[PBEsol on r2SCAN geometries] hexagonal Re [P63/mmc], vacancy-mediated Ni diffusion, substitutional on the Re site, paired with V_Re (remark: not checked against measurements): migration barrier (within the (001) plane) = 1.95 eV, upper bound on the migration barrier (in all three dimensions) = 2.01 eV, top of the highest hop in which the guest moves (above the lowest guest-vacancy pair) = 1.95 eV, solute-vacancy binding energy (positive if they attract) = 0.10 eV